| compound | case | theory | remark | result |
|---|---|---|---|---|
| polar orthorhombic (space group No. 29) ZrO2 co-substituted with Al (12.5% of cation sites) and Ge (6.25% of cation sites) plus compensating O-site vacancies (3.12% of O sites) | stress-free, one quasi-random Zr26Al4Ge2O62 cell, single domain, axis 1 the long one and 3 along the polarization as counted from fluorite | DFT (LDA) | not checked against measurements; the polar phase is strongly distorted | piezoelectric constant e33 -1.59 C/m²; piezoelectric constant e31 0.05 C/m²; piezoelectric constant e32 -1.16 C/m²; piezoelectric constant e15 0.28 C/m²; piezoelectric constant e24 1.18 C/m² |
| wurtzite Al0.83Sc0.17N doped with 8.33% Ga on the cation sites | stress-free, one quasi-random Al36Sc8Ga4N48 cell, single domain | hybrid DFT (HSE06) | not checked against measurements | piezoelectric constant e33 1.88 C/m²; piezoelectric constant e31 -0.66 C/m²; piezoelectric constant e15 -0.29 C/m²; piezoelectric constant e31,f of a clamped film -1.46 C/m² |
| wurtzite ZnO doped with 33.3% Mg on the cation sites | (0001) film at +3% biaxial strain, one quasi-random Zn32Mg16O48 cell, single domain | r2SCAN+rVV10 | not checked against measurements | piezoelectric constant e33 2.23 C/m²; piezoelectric constant e31 -0.55 C/m²; piezoelectric constant e15 -0.35 C/m²; piezoelectric constant e31,f of a clamped film -2.63 C/m² |
| wurtzite AlN with Zn on 8.33% of the cation sites and Ti on 8.33% of the cation sites | (0001) film at +2% biaxial strain, one quasi-random Al40Zn4Ti4N48 cell, single domain | DFT (LDA) | not checked against measurements | piezoelectric constant e33 2.49 C/m²; piezoelectric constant e31 -0.55 C/m²; piezoelectric constant e15 -0.18 C/m²; piezoelectric constant e31,f of a clamped film -1.71 C/m² |